Computed values

Al4S4TeSe (Cm) by LDA (remark: doubtful: it includes the strain energy of another functional's geometry) → energy of mixing from Al2S2Se and Al2S2Te in the C2/m structure 6.381 meV/atom